First-principles data

crystal  system  method  remark  ΔE vs. O(ads) [eV]
interstitial O in the subsurface of Al-terminated Al3Ti(110)  least strongly bound atom of the O adlayer (10.0 nm⁻², 7 per cell), lowest-energy site at a depth of up to 2.15 Å, other adatoms remaining on the surface  RPBE on rescaled rev-vdW-DF2 geometries  the same calculation in rev-vdW-DF2 missed its lab check on pure metals; the layer reconstructs the surface, and other reconstructions may be lower; metastable, as a structure with another adatom moved lies lower; reference state: metastable, as a structure with one of the layer's atoms under the surface lies lower  0.30
interstitial O in the subsurface of Si-terminated C54-TiSi2(111)  axes a < b < c, the most weakly bound atom of an adsorbed layer of 10.3 O atoms/nm² (7 per cell), with the others left on the surface, most stable site 2.15 to 4.3 Å deep  RPBE on rescaled rev-vdW-DF2 geometries  the same calculation in rev-vdW-DF2 missed its lab check on pure metals; the clean surface is partly reconstructed; reference state: metastable, as a structure with one of the layer's atoms under the surface lies lower  2.39
subsurface interstitial O under the Ni-terminated δ-Ni2Si(100) surface  axes b < a < c, the most weakly bound atom of an adsorbed layer of 9.6 O atoms/nm² (5 per cell), with the others left on the surface, most stable site 2.15 to 4.3 Å deep  BEEF-vdW on rescaled rev-vdW-DF2 geometries  the same calculation in rev-vdW-DF2 missed its lab check on pure metals; reference state: metastable, as a structure with another adatom moved lies lower  1.83
interstitial oxygen impurity just beneath the (111) face of rhodium  least strongly bound atom of the O adlayer (5.3 nm⁻², 3 per cell), lowest-energy site at a depth of up to 2.15 Å, other adatoms remaining on the surface  rev-vdW-DF2  this method missed its lab check on pure metals  2.19
O at a subsurface interstitial site of Al-terminated θ-CuAl2(001)  least strongly bound atom of the O adlayer (5.5 nm⁻², 4 per cell), lowest-energy site at a depth of up to 2.15 Å, other adatoms remaining on the surface  RPBE on rescaled rev-vdW-DF2 geometries  the same calculation in rev-vdW-DF2 missed its lab check on pure metals  1.02
interstitial O in the subsurface of Si-terminated IrSi(011)  axes b < a < c, the most weakly bound atom of an adsorbed layer of 5.1 O atoms/nm² (4 per cell), with the others left on the surface, most stable site 2.15 to 4.3 Å deep  RPBE on rescaled rev-vdW-DF2 geometries  the same calculation in rev-vdW-DF2 missed its lab check on pure metals; the layer reconstructs the surface, and other reconstructions may be lower; a whole plane shifted sideways, so it may depend on the slab's size; metastable, as a structure with another adatom moved lies lower; reference state: metastable, as a structure with a displaced host atom lies lower  2.00
subsurface interstitial O under the Al/Ni-terminated NiAl(110) surface  the most weakly bound atom of an adsorbed layer of 5.7 O atoms/nm² (4 per cell), with the others left on the surface, most stable site up to 2.15 Å deep  BEEF-vdW on rescaled rev-vdW-DF2 geometries  the same calculation in rev-vdW-DF2 missed its lab check on pure metals; reference state: metastable, as a structure with another adatom moved lies lower  1.48
interstitial O in the subsurface of Si-terminated TaSi2(10-12)  adsorbate density 4.9 O nm⁻² (5/cell), lowest-energy position of the weakest-bound atom for depths from 2.15 to 4.3 Å, remaining adsorbates on the surface  r2SCAN+rVV10 on rescaled rev-vdW-DF2 geometries  the same calculation in rev-vdW-DF2 missed its lab check on pure metals  3.14
interstitial O in the subsurface of Si-terminated NbSi2(10-12)  least strongly bound atom of the O adlayer (4.9 nm⁻², 5 per cell), lowest-energy site at a depth of up to 2.15 Å, other adatoms remaining on the surface  BEEF-vdW on rescaled rev-vdW-DF2 geometries  the same calculation in rev-vdW-DF2 missed its lab check on pure metals  1.70
interstitial O in the subsurface of Si-terminated PtSi(011)  axes b < a < c, the most weakly bound atom of an adsorbed layer of 10.1 O atoms/nm² (8 per cell), with the others left on the surface, most stable site up to 2.37 Å deep  RPBE on rescaled rev-vdW-DF2 geometries  the same calculation in rev-vdW-DF2 missed its lab check on pure metals; a host atom moved far off its site; metastable, as a structure with a displaced host atom lies over 1 eV lower; reference state: metastable, as a structure with a displaced host atom lies over 1 eV lower  -0.37
interstitially dissolved O in the subsurface region of CoAl(110) terminated by Al and Co  least strongly bound atom of the O adlayer (10.3 nm⁻², 7 per cell), lowest-energy site at a depth of up to 2.15 Å, other adatoms remaining on the surface  rev-vdW-DF2  this method missed its lab check on pure metals; metastable, as a structure with another adatom moved lies lower; reference state: magnetic, but relaxed without spin  1.16
interstitially dissolved O in the subsurface region of Al3Sc(111) terminated by Al and Sc  adsorbate density 4.6 O nm⁻² (4/cell), lowest-energy position of the weakest-bound atom for depths from 2.15 to 4.3 Å, remaining adsorbates on the surface  BEEF-vdW on rescaled rev-vdW-DF2 geometries  the same calculation in rev-vdW-DF2 missed its lab check on pure metals  1.64
interstitially dissolved O in the subsurface region of NiSi(111) terminated by Ni and Si  axes b < a < c, the most weakly bound atom of an adsorbed layer of 10.4 O atoms/nm² (8 per cell), with the others left on the surface, most stable site up to 2.15 Å deep  rev-vdW-DF2  this method missed its lab check on pure metals; the layer reconstructs the surface, and other reconstructions may be lower; metastable, as a structure with another adatom moved lies lower  0.66
interstitially dissolved O in the subsurface region of IrAl(110) terminated by Al and Ir  adsorbate density 5.9 O nm⁻² (3/cell), lowest-energy position of the weakest-bound atom for depths from 2.15 to 4.3 Å, remaining adsorbates on the surface  r2SCAN+rVV10 on rescaled rev-vdW-DF2 geometries  the same calculation in rev-vdW-DF2 missed its lab check on pure metals; a whole plane shifted sideways, so it may depend on the slab's size  4.04
interstitially dissolved O in the subsurface region of RhAl(110) terminated by Al and Rh  least strongly bound atom of the O adlayer (5.3 nm⁻², 4 per cell), lowest-energy site at a depth of up to 2.15 Å, other adatoms remaining on the surface  RPBE on rescaled rev-vdW-DF2 geometries  the same calculation in rev-vdW-DF2 missed its lab check on pure metals  2.32
interstitially dissolved O in the subsurface region of CoSi(100) terminated by Co and Si  1.3 O/nm², most stable site at a depth of 2.15–4.3 Å  BEEF-vdW on rescaled rev-vdW-DF2 geometries  the same calculation in rev-vdW-DF2 missed its lab check on pure metals  3.56